Simulation summary

With HSE06, we obtain for a neutral vacant Al site in Co2AlGe (space group P4/mmm, No. 123) (32 atoms per supercell) a density of states N(E) averaged over approximately E_F ± 0.4 eV of 0.274 states/eV per atom. With HSE06, we obtain for a (11-20) film of Mg4PtPdGe2 (about 9 Å thick, with Cd for the outermost Mg) a calculated E_gap of 0.00 eV. Calculations on As on the N site in cubic hafnium(IV) nitride (substituted fraction x = 1/16) with r²SCAN (remark: doubtful) yield an average of the 9 shortest interatomic distances from the doping site of 2.721 Å. With LDA, we obtain for the (100) surface of IrAu2Zn5 (space group I4/mmm) (4.0 Å film) a density of states N(E) averaged over approximately E_F ± 0.2 eV of 0.327 states/eV per atom.